Calculated properties

1. Ta2W3S8Se2 (P1), V substituting for Ta (site 2 of 2), 1 in 4: DFT (r2SCAN) (remark: doubtful: it includes the strain energy of another functional's geometry) substitution energy 0.71 eV
2. ordered Mg0.4Cd0.1Hg0.5S0.2Se0.8 (Pm): PET-MAD-S 1.6 (machine-learned potential) volume per atom 27.5 Å^3/atom
3. intermetallic TaV2Co5 (I4/mmm), (100) face, 7.2 Å thin film: hybrid DFT (HSE06) computed VBM–CBM gap 0.00 eV
4. AlGa3N3As (Pm): PET-OMAD-S (machine-learned potential) bulk modulus K 133 GPa